## W2MoO9 (Cmmm)
PET-OMAD-S (machine-learned potential) results
volume per atom: 15.0 Å^3/atom

## HfSn3S8 (R-3m), +1.5% isotropic strain within the (0001) plane
PET-OMAD-S (machine-learned potential) results
volume per atom: 23.4 Å^3/atom

## In4NP3 (R3m), uniaxial strain ε = -1% along [1-100]
GFN1-xTB (tight binding) results
volume per atom: 24.3 Å^3/atom

## TaMo7N8 (P3m1)
PET-OMat-S (machine-learned potential) results
volume per atom: 10.2 Å^3/atom

## TiTa5Al6 (P2/m), under 12 GPa
r2SCAN results
volume per atom: 15.4 Å^3/atom

## Nb2CN (P4/mmm)
PBE results
volume per atom: 11.0 Å^3/atom

## Mn3Ni2Si (Fd-3m), +1.5% isotropic strain within the (001) plane
MACE-MPA-0 (machine-learned potential) results
volume per atom: 12.7 Å^3/atom

## MnFePtNi (Pmmm), +1.5% uniaxial strain along [100]
PBE results
volume per atom: 13.1 Å^3/atom